Simulation summary

| Compound | Symmetry | experiment | Theory | ΔH_f [eV atom⁻¹] |
|---|---|---|---|---|
| NbSBr | R3m, no. 160 | - | r2SCAN | -1.25 |
| Ba2ScWO6 | R-3m | - | r2SCAN+U | -3.18 |
| ThOF2 (thorium oxyfluoride) | P6_3/mmc, no. 194 | ThOF2 (phase not stated): formation enthalpy -1665.2 kJ/mol (298 K) | r2SCAN+rVV10 | -4.40 |
| MoCsI4 | R3m, no. 160 | - | r2SCAN+rVV10 | -0.82 |
| Rh6ScP4 | P-6, no. 174 | - | r2SCAN | -0.95 |
| CrCs2I3Br | Pmn2_1, no. 31 | - | r2SCAN+U | -1.34 |
| VMgICl3 | C2/m, no. 12 | - | r2SCAN+U | -1.65 |
| Ca2SrPN | Pnma, no. 62 | - | r2SCANh | -1.16 |
| CsNaLi2N12 | C2, no. 5 | - | r2SCAN | -0.11 |
| HClO (hypochlorous acid) | P2_12_12_1, no. 19 | - | r2SCAN+rVV10 | -0.44 |
| Co19O20 | P1 | - | r2SCAN+U | -1.18 |
| CrCsH2 | I-42d, no. 122 | - | r2SCAN+rVV10 | 0.00 |
| PdAgCs2Cl5 | P4/mmm, no. 123 | - | r2SCAN+rVV10 | -1.49 |
| MgWO4 | F-43m | MgWO4 (P2/c): formation enthalpy -2.495 eV/atom (298 K) | PBE | -2.44 |
| Nb4O5I10 | C2, no. 5 | - | HSE06+D3 | -1.25 |
| Cu2AgLiSe2 | P4mm, no. 99 | - | r2SCAN | -0.42 |
| Co2Fe3Th | P6/mmm, no. 191 | - | r2SCAN | -0.04 |
| SrZr2SnS6 | Pmn21 | - | r2SCAN | -1.65 |
| TlLiCs2F6 | Fm-3m, no. 225 | - | HSE06 | -2.52 |
| SnThAc2Se3 | Cc, no. 9 | - | r2SCAN+rVV10 | -1.79 |
| GaLiBr3 | P2_1/m, no. 11 | - | r2SCAN+rVV10 | -1.23 |
| Zn2Cr3O8 | R-3m | - | r2SCAN+U | -1.91 |
| TiTl2Br6 | I4/m, no. 87 | - | r2SCAN+rVV10 | -1.21 |
| BiF5 (bismuth pentafluoride) | I4/m, no. 87 | - | r2SCAN | -1.94 |
| GaWCo2 | Fm-3m, no. 225 | - | r2SCAN | -0.02 |
| Cs2PtIrO4 | Amm2 | - | r2SCAN | -1.08 |
| CeCu3Co4O12 | Im-3 | - | r2SCAN+U | -1.41 |
| CrMnF4 | I4_1md, no. 109 | - | r2SCAN | -2.76 |
| LiLuF4 (lithium lutetium fluoride) | I4_1/a, no. 88 | - | r2SCAN+rVV10 | -4.05 |
| ThBiOF5 | P2_1/m, no. 11 | - | r2SCAN | -3.46 |
| MnSr2SbO6 | I4/m, no. 87 | - | r2SCAN | -2.48 |
| Heusler InAg2Li | Fm-3m, no. 225 | - | PBE | -0.22 |